According to ωB97X-D3(BJ), the gas-phase reaction of Ru(CH2CHCH2)2 with Si2H6 giving the oxidative-addition product Ru(CH2CHCH2)2(SiH3)2 has a ΔS_r(T = 298 K, P = 1 bar) of -189.1 J/(mol K) and a ZPE contribution to the enthalpy of reaction of 17.7 kJ mol⁻¹. At the ωB97X-D3(BJ) level, the gas-phase abstraction Co(acac)2 + Cl → Co(CH3C(O)CHC(CH2)O)(acac) + HCl (acac: acetylacetonate) shows a ΔS_r(T = 298 K, P = 1 bar) of 25.4 J/(mol K) and a ZPE contribution to the enthalpy of reaction of -16.9 kJ mol⁻¹. According to ωB97X-D3(BJ), the reaction of W(OH)2Cl4 with H2O to form W(OH)3Cl3 and HCl in the gas phase has a ΔS_r(T = 298 K, P = 1 bar) of -0.9 J/(mol K) and a ZPE contribution to the enthalpy of reaction of -5.9 kJ mol⁻¹. At the ωB97X-D3(BJ) level, the homogeneous gas reaction WF6 + SiHCl → W(SiHClF)F5 (bond insertion) shows a ΔS_r(T = 298 K, P = 1 bar) of -142.0 J/(mol K) and a ZPE contribution to the enthalpy of reaction of 11.2 kJ mol⁻¹. According to PBE0-D3(BJ), the gas-phase reaction W(CO)5(NMe3) → W(CO)4(NMe3) + CO (remark: this method missed its lab check) has a reaction entropy change at 298 K, 1 bar of 160 J/(mol K). At the ωB97X-D3(BJ) level, the gas-phase oxidative addition Rh(hfac)(CO)2 + N2H4 → Rh(hfac)(NH2)2(CO)2 (hfac: hexafluoroacetylacetonate) (remark: a species has a lower, rearranged form) shows a ΔS_r(T = 298 K, P = 1 bar) of -153.2 J/(mol K) and a ZPE contribution to the enthalpy of reaction of -3.6 kJ mol⁻¹. According to PBE0-D3(BJ), the gas-phase reaction W(PF3)5 → W(PF3)4 + PF3 (remark: this method missed its lab check) has a reaction entropy change at 298 K, 1 bar of 173 J/(mol K). At the ωB97X-D3(BJ) level, the Mo(N(CH3)2)3(SiHCl2) + HN(CH3)2 product channel of the gas-phase Mo(N(CH3)2)4 + SiH2Cl2 reaction shows a ΔS_r(T = 298 K, P = 1 bar) of 25.9 J/(mol K) and a ZPE contribution to the enthalpy of reaction of 8.3 kJ mol⁻¹. At the ωB97X-D3(BJ) level, TiH3Cl + SiH4 → TiH4 + SiH3Cl (gas-phase ligand exchange) shows a ΔS_r(T = 298 K, P = 1 bar) of -1.3 J/(mol K) and a ZPE contribution to the enthalpy of reaction of -3.5 kJ mol⁻¹. According to ωB97X-D3(BJ), the gas-phase abstraction Pt(MeCp)(CH3)3 + OH → Pt(cyclo[C(CH2)CHCHCHCH])(CH3)3 + H2O has a ΔS_r(T = 298 K, P = 1 bar) of 6.9 J/(mol K). According to ωB97X-D3(BJ), the gas-phase oxidative addition Ir(hfac)(CO)2 + HI -> IrH(hfac)I(CO)2 (hfac = hexafluoroacetylacetonate) (hfac: hexafluoroacetylacetonate) (remark: the path may end in a higher isomer of the product) has a ΔS_r(T = 298 K, P = 1 bar) of -160.3 J/(mol K) and a ZPE contribution to the enthalpy of reaction of 12.2 kJ mol⁻¹. At the ωB97X-D3(BJ) level, the gas-phase silylation MoO2(acac)2 + SiHCl3 → MoO2(SiCl3)(acac) + Hacac (Hacac: acetylacetone (enol), acac: acetylacetonate) (remark: a species has a lower, rearranged form) shows a ΔS_r(T = 298 K, P = 1 bar) of 31.6 J/(mol K) and a ZPE contribution to the enthalpy of reaction of 4.5 kJ mol⁻¹. According to ωB97X-D3(BJ), the gas-phase protolysis RuCl4 + HBr → RuBrCl3 + HCl (remark: a ground state's spin is unsure) has a ΔS_r(T = 298 K, P = 1 bar) of 8.3 J/(mol K) and a ZPE contribution to the enthalpy of reaction of 0.8 kJ mol⁻¹. At the ωB97X-D3(BJ) level, the vapor-phase conversion of RhF6 and GeH3 into RhF5 and GeH3F by an abstraction mechanism shows a ΔS_r(T = 298 K, P = 1 bar) of 27.8 J/(mol K) and a ZPE contribution to the enthalpy of reaction of 5.5 kJ mol⁻¹. At the ωB97X-D3(BJ) level, the gas-phase protolysis Ru(CH2CHCH2)2(cod) + HI → Ru(CH2CHCH2)(cod)I + CH3CHCH2 (cod: 1,5-cyclooctadiene) shows a ΔS_r(T = 298 K, P = 1 bar) of 66.0 J/(mol K) and a ZPE contribution to the enthalpy of reaction of 5.6 kJ mol⁻¹. At the ωB97X-D3(BJ) level, the gas-phase insertion HfI4 + SiF2 → Hf(SiF2I)I3 (remark: the bond is only partly broken in the product) shows a ΔS_r(T = 298 K, P = 1 bar) of -150.2 J/(mol K) and a ZPE contribution to the enthalpy of reaction of 5.4 kJ mol⁻¹. According to ωB97X-D3(BJ), the reaction of PtClF(CO)2 with HF to form PtF2(CO)2 and HCl in the gas phase has a ΔS_r(T = 298 K, P = 1 bar) of -3.2 J/(mol K) and a ZPE contribution to the enthalpy of reaction of -3.8 kJ mol⁻¹. At the ωB97X-D3(BJ) level, the gas-phase ligand exchange HfH2Cl2 + BH3 → HfH3Cl + BH2Cl shows a ΔS_r(T = 298 K, P = 1 bar) of 9.5 J/(mol K) and a ZPE contribution to the enthalpy of reaction of -2.0 kJ mol⁻¹. At the ωB97X-D3(BJ) level, the reaction of GeH4 with (CH3)3CNH2 to form GeH3NHC(CH3)3 and H2 in the gas phase shows a ΔS_r(T = 298 K, P = 1 bar) of -23.2 J/(mol K) and a ZPE contribution to the enthalpy of reaction of -16.5 kJ mol⁻¹. At the ωB97X-D3(BJ) level, the gas-phase oxidative addition RhCl(PF3) + H2S → RhH(SH)Cl(PF3) shows a ΔS_r(T = 298 K, P = 1 bar) of -154.6 J/(mol K) and a ZPE contribution to the enthalpy of reaction of 9.0 kJ mol⁻¹. At the ωB97X-D3(BJ) level, the reaction of Si(NH2)(OCH3)3 with NH3 to form Si(NH2)2(OCH3)2 and CH3OH in the gas phase shows a ΔS_r(T = 298 K, P = 1 bar) of 12.6 J/(mol K) and a ZPE contribution to the enthalpy of reaction of 0.8 kJ mol⁻¹. At the ωB97X-D3(BJ) level, the reaction of In(CH3)3 with CH3CH2OH to form In(CH3CH2O)(CH3)2 and CH4 in the gas phase shows a ΔS_r(T = 298 K, P = 1 bar) of -35.4 J/(mol K) and a ZPE contribution to the enthalpy of reaction of 0.3 kJ mol⁻¹. According to ωB97X-D3(BJ), the gas-phase ligand exchange Co(tmeda)Cl2 + Al(C2H5)3 → Co(tmeda)(C2H5)Cl + Al(C2H5)2Cl (tmeda: tetramethylethylenediamine) has a ΔS_r(T = 298 K, P = 1 bar) of 5.5 J/(mol K) and a ZPE contribution to the enthalpy of reaction of -0.7 kJ mol⁻¹. According to ωB97X-D3(BJ), CuI + TiCl4 → CuCl + TiCl3I (gas-phase ligand exchange) has a ΔS_r(T = 298 K, P = 1 bar) of 10.3 J/(mol K) and a ZPE contribution to the enthalpy of reaction of -0.8 kJ mol⁻¹.